Simulation summary

| crystal | system | theory | remark | formation energy from bulk rutile (P42/mnm) and free H₂O molecules at 0 K [meV per cation] | energy of the parent bulk crystal relative to bulk rutile (P42/mnm) [meV per cation] |
|---|---|---|---|---|---|
| a free-standing (100) film of 6 cation layers cut from brookite (Pbca) TiO2 | indexed on a 9.2 × 5.4 × 5.1 Å cell, with 1 H2O taken up on each face per 28 Å² cell | r2SCAN+rVV10 | not checked against measurements; these methods wrongly put other TiO2 phases below rutile | 135.3 | -15.8 |